First-principles data

| formula | case | method | remark | result |
|---|---|---|---|---|
| amorphous In-Ga oxide (In:Ga = 1:5) | Ga atom (bonded to 4 O at 1.82 to 1.92 Å), defect-free, quenched sample 4 | r2SCAN meta-GGA | such values missed their lab check; a learned potential made the glass | C_Q(⁷¹Ga) 24.6 MHz; electric-field-gradient (EFG) asymmetry η 0.68 |
| Si(111), with one H on each top Si atom, then modified (H replaced by I: 5.2 per nm²) | recoil ejection of SiI from the surface, kick along the outward normal to the group SiI as a whole, which has 3 Si-Si bonds to the surface and whose Si lies 2.45 Å below the highest atom, 1.15 nm² cell at 0 K | r2SCAN meta-GGA | this method missed its lab check on differences between elements' cohesive energies | ΔE for removal of neutral SiI to infinity (all atoms frozen) 5.98 eV |